ordered In₀.₇₅Ga₀.₂₅As₀.₅Sb₀.₅ in Fmm2, #42, under biaxial strain of -1.5% in the (001) plane
functional: PET-MAD-S 1.6 (machine-learned potential)
V/N: 29.6 Å³ per atom

ZrTiCoSi₂ in I-4m2, #119
functional: SevenNet-l3i5 (machine-learned potential)
stiffness matrix element C44: 55.98 GPa
VRH Poisson's ratio: 0.347
longitudinal sound speed in the polycrystalline material: 6.224 km/s
transverse sound velocity vt of the polycrystalline aggregate: 3.016 km/s
elastic Debye temperature θD: 406.4 K

Hf₃Se₄Te₂ in C2/m, #12, pressurized to 0.5 GPa
functional: r2SCAN+D3(BJ)
d_max from Te to its first coordination shell: 2.872 angstrom
ΔV/V: -1.825 %

Hf₂MnRh in P4/mmm, #123
functional: rSCAN
remark: doubtful
average band velocity magnitude at EF: 4.370 10⁵ m/s